Computed values

α-cristobalite SiO2(101) with 4.9 single silanols per nm², band of the O-H stretch of OH bonded to Hf (one mode per cell) at the reacting site after the step Hf-O-H* + ZnEt2 → Hf-O-ZnEt* + C2H6 (earlier: HfCl4 binds at O-H and loses Cl as HCl, then H2O replaces the grafted group's Cl with OH, releasing HCl (three times)), 1.6 nm² cell; rev-vdW-DF2 (remark: not checked against measurements; the product may have lower forms); IIR per cell (E ⊥ surface) 4.6 km/mol